Computed values

| compound | symmetry | method | density [g/cm³] | energy above competing phases [meV/atom] | cohesive energy [eV/atom] |
|---|---|---|---|---|---|
| potassium tribromide (KBr3) | Pnnm | r²SCAN+rVV10 | 3.19 | 35 | 2.34 |